At the HSEsol level, Ga3P2As in I-4m2 shows a theoretical smallest direct gap of 2.126 eV.
At the DFT-r2SCAN level, YSc3AlN5 in Imm2 (-1.2% biaxial strain parallel to (010)) shows a theoretical smallest direct gap of 1.260 eV.